crystal & symmetry & theory & ε1 at 633 nm & imaginary part of the dielectric function at 633 nm \\
\hline
Sr3Ag2 & P4/mbm & DFT-r2SCAN & -8.0 & 7.8 \\
Au₂Tb₅Sb & #140 & DFT-r2SCAN & -3.1 & 13 \\